Calculated properties

| formula | symmetry | system | functional | remark | result |
|---|---|---|---|---|---|
| In-Zn-O in the amorphous phase (In:Zn at. ratio 1:1) | - | O atom (bonded to 3 In and 1 Zn at 1.95 to 2.28 Å), undefected host, quenched structure no. 1 | LAK on r²SCAN geometries | such values missed their lab check; a learned potential made the glass | C_Q(¹⁷O) 1.90 MHz |
| organosilicate glass (SiCOH) with one methyl group to three Si (modelled as Si30C10O55H30) | - | reaction Si-CH3 + H2O → Si-OH + CH4 of one molecule with one Si-CH3 bond, at one 1.83 Å bond picked as typical, with the attacked Si bonded to O at 1.61, O at 1.63, O at 1.65 and C at 1.83 Å, and the leaving C to 3 H and 1 Si at angles of 110°, 111° and 112° to the bond | r²SCAN+rVV10 | this method missed its lab check on reaction energies; the glass is a bond-switching model | reaction energy (relative to the gas-phase molecule and pristine glass, by-product in the gas phase, negative if exothermic) -1.11 eV |
| molybdenum | Im-3m, No. 229 | substitutional boron | DFT (r2SCAN) | not checked against measurements | formation energy relative to the most stable B site 0.41 eV |
| V_O complex with 2 N replacing 2 neighboring O, near the a-Al2O3/a-InGaZnO4 interface | - | at a depth of 6.4 Å in amorphous InGaZnO4 from interface 1 | TASK | one site in one model; the glass itself may hold the carrier; includes a wider rearrangement of the stack; an unsure charge correction; the same calculation in HSE06 missed its lab check | defect level (+3/0) above EV of a-InGaZnO4 0.53 eV |
| bare amorphous InGaZnO4 | - | surface Zn atom (bonded to 3 O, and to F of the adsorbate; 1.7 Å below the adsorbate-free surface's top heavy atom) beside reacted CF2 (split into CF (on Ga and O) and F (on Ga and Zn)), coverage 0.86 per nm² | r²SCAN+rVV10 | one small patch, and a learned potential made the glass; other products may be lower | minimum bond distance r_min(Zn–O) 1.89 Å; longest Zn–O bond length 2.03 Å; Zn–F bond length to the adsorbate 1.98 Å |
| gaseous CoI(CO)3⁺ | - | doublet, cation of: tricarbonyliodocobalt | ωB97M-V//ωB97X-D3(BJ) | a ground state's spin is unsure | electronic energy of the quartet relative to the doublet 0.04 eV |
| dmbd adsorbed on Ru(10-15) | - | dmbd: 2,3-dimethylbutadiene | rev-vdW-DF2 | this method missed its lab check | surface binding energy of the adsorbate, Eb (negative if bound) -3.17 eV; formation energy w.r.t. CH4(g) + H2(g) 2.64 eV |
| isolated slab with 6 metal-atom layers built from bulk P21/c HfO2 in the (100) orientation | - | 27 Å² surface cell, 2 O swapped for NH on each of the top and bottom faces | r²SCAN+rVV10 | not checked against measurements | out-of-plane distance between metal-ion layers 1 and 2, numbered from each free surface and averaged over the two 2.109 Å; out-of-plane distance between metal-ion layers 2 and 3, numbered from each free surface and averaged over the two 2.770 Å; out-of-plane distance between metal-ion layers 3 and 4, numbered from each free surface and averaged over the two 2.234 Å |
| α-Ga2O3 | R-3c | S on O's site | DD-RSH-CAM | an unsure finite-size correction; the host's gap may be too wide | (6+/5+) defect level above the top of the valence band 2.41 eV; (6+/5+) defect level below the bottom of the conduction band 3.50 eV |
| reaction CoCp2* → Co(Cp)* + (Cp)* on Al/Co-terminated CoAl(110) | - | - | harmonic transition-state theory on RPBE//rev-vdW-DF2 | may include the slab's own magnetism; the saddle has no imaginary mode on a rigid slab; DFT didn't follow the whole path | log10(k_rev/s⁻¹) at 300 °C, per site at unit coverages -6.6 |
| 4-layer stack of GaS in AbbA BccB CaaC AbbA stacking | - | sites labeled bottom to top, uppercase for anions and lowercase for cations | rev-vdW-DF2 with spin-orbit coupling | not checked against measurements | difference in mean electrostatic potential at the atomic sites (layer 2 minus layer 1, counted from the bottom) -8.8 mV; difference in mean electrostatic potential at the atomic sites (layer 3 minus layer 2, counted from the bottom) -16.4 mV; difference in mean electrostatic potential at the atomic sites (layer 4 minus layer 3, counted from the bottom) -23.3 mV |
| an isolated pair of neutral Rb and Ta atoms | - | lowest electronic state found, positive if the Ta end is positive | scalar-relativistic r²SCAN | - | dipole moment at a separation of 0.35 Å -1.77 D; dipole moment at a separation of 0.4 Å 0.05 D; dipole moment at a separation of 0.45 Å 2.77 D; dipole moment at a separation of 0.5 Å -2.47 D; dipole moment at a separation of 0.6 Å -3.22 D; dipole moment at a separation of 0.7 Å -2.80 D |
| 4H-carborundum | P63mc, No. 186 | oxygen substitutional on carbon, at the h site of C, total magnetic moment 0 μ_B for q = +2 and 1 μ_B for q = +1 | HISS | this method missed its lab check | (2+/+) defect level above the top of the valence band 2.45 eV; (2+/+) defect level below the bottom of the conduction band 1.23 eV |
| cobalt monosilicide | P213, No. 198 | C_i diffusion, p(CH4) = p(H2) = 1 bar, assuming a dilute solution and no compound formation | PBEsol + harmonic transition-state theory on rescaled r²SCAN geometries and vibrations | not checked against measurements | base-10 logarithm of the permeability in atoms per meter per second at 100 °C -49.5; base-10 logarithm of the permeability in atoms per meter per second at 400 °C -15.1; base-10 logarithm of the permeability in atoms per meter per second at 800 °C 1.0 |
| interstitial H near the interface of SiO2 on 4H-SiC(1-100) | - | 0.9 Å into the amorphous SiO2 from interface 1, bonded to 1 O at charge +1, bonded to 1 O at charge -1 | hybrid DFT (HSE06) | one site in one model | net spin polarization N↑ − N↓ in charge state +1 0.00 Bohr magnetons; minimum bond length at the H atom (H–O bond), charge state +1 1.036 Å; partial charge of the hydrogen atom from intrinsic atomic orbitals, charge state +1 0.39 e |
| S at the Σ5 (001) twist boundary in face-centred cubic Rh | - | one impurity atom per 0.72 nm² | DFT (PBEsol) | only its sign in r2SCAN was checked against measurements | Rice-Wang embrittlement energy per solute atom, signed negative for embrittlers and positive for cohesion enhancers, solute at its lowest-energy site on either fracture surface -2.72 eV |